According to r²SCAN, monoclinic NbO₈Sc₂Ta (P2) (+2.25% shear strain between [010] and [100]) has an avg. NN distance rNN of 1.948 angstrom, a min. O–1NN distance of 1.873 angstrom and a longest O bond length in the first coordination shell of 2.231 angstrom.
According to GGA-PBEsol, Ba2ZrPbO6 (I4/m) (+1.6% biaxial strain in the (001) plane, other dimensions held) has an avg. NN distance rNN of 2.247 angstrom, a min. O–1NN distance of 2.081 angstrom and a longest O bond length in the first coordination shell of 2.202 angstrom.
At the GGA-PBE level, orthorhombic Al₄P₃Sb (Amm2) (on the lattice of Al4P3As) shows an avg. NN distance rNN of 2.373 angstrom and a ⟨dNN⟩ (Sb site, 4-fold coordination) of 2.541 angstrom.
At the GGA-PBE level, tetragonal Cd₂Sc (I4₁/amd) (on the lattice of ScZn2) shows an avg. NN distance rNN of 2.837 angstrom and a ⟨dNN⟩ (Cd site, 12-fold coordination) of 2.908 angstrom.
According to GGA-PBEsol, tetragonal tungsten disilicide (I4/mmm) (-3.6% biaxial strain in the (001) plane, other dimensions held) has an avg. NN distance rNN of 2.543 angstrom, a min. W–1NN distance of 2.544 angstrom and a longest W bond length in the first coordination shell of 2.606 angstrom.
At the GGA-PBEsol level, cubic AsNiV (F-43m) (on the lattice of VNiSb) shows an avg. NN distance rNN of 2.519 angstrom and a ⟨dNN⟩ (As site, 4-fold coordination) of 2.519 angstrom.
At the GGA-PBEsol level, orthorhombic CMo₂NTi₂ (Imm2) (+1.6% biaxial strain in the (100) plane, other dimensions held) shows an avg. NN distance rNN of 2.042 angstrom, a min. N–1NN distance of 2.000 angstrom and a longest N bond length in the first coordination shell of 2.136 angstrom.
At the GGA-PBEsol level, monoclinic AsGaInP (Cm) (on the lattice of InGaPSb) shows an avg. NN distance rNN of 2.522 angstrom and a ⟨dNN⟩ (As site, 4-fold coordination) of 2.629 angstrom.